Simulation summary

## Ti3AuRh2 [P4/mmm]
DFT (PBEsol) results
transverse speed of sound in a polycrystal: 2.262 km/s
elastic Debye temperature: 307.4 K

## In2AlGaSe4 [P1]
DFT (PBEsol) results
transverse speed of sound in a polycrystal: 1.679 km/s
elastic Debye temperature: 188.3 K